First-principles data

| compound | space group | case | functional | remark | result |
|---|---|---|---|---|---|
| Pca2_1 ZrO₂ (001) slab in vacuum (6 cation layers) | - | polar c axis, 1×2 cell, 2 OH⁻ on the P+ face and 2 H⁺ on the P− face, 1 Sr_Zr + 1 V_O per 53 Å² cell, Sr in the outermost cation layer of the P+ face | r²SCAN+rVV10 | not checked against measurements | mean effective coordination number of Sr 6.8; mean bond length of Sr 2.629 Å; mean Bader charge of Sr 1.66 e; shortest distance from Sr to O vacancy 2.22 Å; mean change in the bond vectors far from the dopants 0.02 Å |
| non-crystalline SiO₂ of normal mass density from a bond-switching simulation | - | one Ne atom | transition-state theory on PBE0-D3(BJ) on r²SCAN+rVV10 geometries | the same calculation in r2SCAN+rVV10 missed its lab check on average over such films; the glass is a bond-switching model; uncertain by an order of magnitude or more; this model of silica is too open, and so too permeable; in some cells the top is approximate, as no saddle converged | log10 of the permeability in mol/(m s Pa) (dilute gas, 25 °C, median over 5 cells) -18.4; log10 of the permeability in mol/(m s Pa) (dilute gas, 200 °C, median over 5 cells) -16.7; log10 of the permeability in mol/(m s Pa) (dilute gas, 400 °C, median over 5 cells) -15.8; log10 of the permeability in mol/(m s Pa) (dilute gas, 900 °C, median over 5 cells) -14.8 |
| crystalline SrF₂ | Fm-3m | etch reaction SrF2(s) + 2 H(Me2amd)(g) → Sr(Me2amd)2(g) + 2 HF(g) (Me2amd = N,N'-dimethylacetamidinate) | r²SCAN+rVV10 | - | overall reaction energy per atom removed 5.48 eV |
| antipolar orthorhombic (Pbca) ZrO2 with Ni on 6.25% of the cation sites and compensating vacancies on 3.12% of the O sites | - | stress-free, one quasi-random Zr30Ni2O62 cell | DFT-LDA | not checked against measurements | energy relative to the polar Pca21 phase -5.6 meV per formula unit |
| reaction IrCp(CO)2(g) + 23/2 O3(g) → Ir(s) + 5 CO2(g) + 2 CO(g) + H2(g) + 23/2 O2(g) + 3/2 H2O(g) | - | - | ωB97M-V with measured sublimation enthalpies | this method missed its lab check | reaction enthalpy at 298 K -46.01 eV |
| dissociative attachment of a free electron to GaH(AsH₃) (gas phase, products Ga(AsH₃)⁻ and H) | - | - | CCSD(T)//ωB97X-D3(BJ) | not checked against measurements | thermochemical threshold energy at 0 K 2.43 eV |
| amorphous In-Zn-O with In:Zn = 1:2 | - | In atom (neighbours O at 2.06, 2.08, 2.17, 2.20 and 2.22 Å; nearest metal Zn at 2.91 Å; 3.12 Å from the defect) at interstitial H (charge 0; as H on metal; nearest metals Zn at 1.8 Å, Zn at 1.8 Å, In at 3.0 Å, In at 3.1 Å and Zn at 3.2 Å) | LAK on r²SCAN geometries | a learned potential made the glass; the structure isn't a minimum in HSE06; this form is never the stable one in HSE06 | net s spin on the atom (in its PAW sphere) -0.001 electrons; net p spin on the atom (in its PAW sphere) -0.001 electrons; net d spin on the atom (in its PAW sphere) 0.000 electrons |
| the reaction CH2CHCH2* → CH2CCH2* + H* on Ru(0001) | - | - | harmonic transition-state theory on RPBE//rev-vdW-DF2 | - | log10 of the forward rate constant in s⁻¹ (200 °C) 10.5; log10 of the forward rate constant in s⁻¹ (300 °C) 11.0; log10 of the forward rate constant in s⁻¹ (400 °C) 11.3; log10 of the backward rate constant in s⁻¹ (300 °C, per site at unit coverages) 8.8 |
| a-Si₃N₄ slab terminated by NH₂ (4.3 nm⁻²) and NH (4.3 nm⁻²) | - | reaction N-H* + Hf(NMe2)4 → N-Hf(NMe2)3* + HNMe2 (Hf(NMe2)4 = tetrakis(dimethylamido)hafnium) at a full inhibitor layer of butanoic acid (bound by nPrCOOH + NH2* → C4H7O2* + NH3; 4.3 per nm²), at a gas pressure of 10 Pa, in a 1.16 nm² simulation cell | transition-state theory on optB88-vdW//r²SCAN+rVV10 | not checked against measurements; from a constrained structure, not a true saddle; its edge-sharing tetrahedra may be unusually reactive; one patch of a glass that a learned potential made; the slab has a lower form; with estimated vibrations | log10 of the rate constant of the reaction from the adsorbed state in s⁻¹ (250 °C) -40.7 |
| bare TiN(100) slab | - | reaction [C2H3O2]* + MoOCl4 → Cl* + [C2H3O2]MoOCl3* at a full inhibitor layer of acetic acid (bound by AcOH → C2H3O2* + ½ H2; 5.6 per nm²), simulation cell cross-section 1.78 nm² | optB88-vdW//r²SCAN+rVV10 | not checked against measurements; an unconfirmed saddle; the adsorbed precursor is ionized, so this holds only at about one per cell | activation barrier (from the adsorbed state) 2.20 eV |
| cubic In₂O₃ | - | Hf dopant on an In site complexed with the O self-interstitial, q = +1, point group C1 | HSE06 at r²SCAN's lattice | - | bond length O-O (at the defect) 1.444 Å |
| bare NiAl(110) | - | surface Ni atom (bonded to 6 Al and 4 Ni, and to W of the adsorbate; 0.1 Å below the adsorbate-free surface's top heavy atom) beside reacted W(CO)6 (split into C5O5W (on Al and Ni) and CO (on Ni)), coverage 1.08 per nm² | r²SCAN ΔSCF on r²SCAN+rVV10 geometries | its lab check passed, but had no case like this; other products may be lower | core-level Ni 2p3/2 binding energy (from the Fermi level, calibrated to one measured line) 852.58 eV; core-level Ni 2p3/2 binding-energy shift (relative to the substrate's own line) -0.29 eV; initial-state part of the Ni 2p3/2 shift (relative to the substrate's own line) -0.34 eV; final-state (screening) part of the Ni 2p3/2 shift (relative to the substrate's own line) 0.05 eV |
| gas-phase reaction AlCpCl2 → AlCl2 + Cp | - | - | a collision-limit estimate on ωB97M-V//PBE0-D3(BJ) | not checked against measurements | log10 of an upper bound on the high-pressure rate constant in s⁻¹ (200 °C) -18.7; log10 of an upper bound on the high-pressure rate constant in s⁻¹ (300 °C) -12.1; log10 of an upper bound on the high-pressure rate constant in s⁻¹ (400 °C) -7.4 |
| Al1 N1 | - | Ge dopant on an Al site, charge -1, atom: Al with 5 N at 1.95 to 2.05 Å, 4.7 Å from the defect | PBEsol ΔSCF on r²SCAN geometries | such values missed their lab check, which had only other elements | core-level Al 2p binding-energy shift (relative to the perfect crystal) -0.73 eV |
| low-density a-InGaZnO₄ model with ρ = 4.75 g·cm⁻³ | - | Zn atom (bonded to 4 O at 1.94 to 2.04 Å), quenched structure 7, no defects | r2SCAN meta-GGA | such values missed their lab check; a learned potential made the glass | quadrupole coupling C_Q of ⁶⁷Zn 16.0 MHz; field-gradient asymmetry η 0.82 |
| P1 Pd5 Sn1 | P4/mmm, No. 123 | geometry optimized at the r²SCAN level | HSE06 hybrid DFT | - | mean Fermi velocity 7.39 ×10⁵ m/s |